formula	space group	functional	remark	energy relative to the P31c structure [meV/atom]
γ-Si3N4	Fd-3m	GFN1-xTB (tight binding)	-	30.77
gamma-Ge3N4	Fd-3m	PBE+D3	doubtful: it includes the strain energy of another functional's geometry	22.82
spinel tin nitride	-	DFT-PBEsol	-	-151.7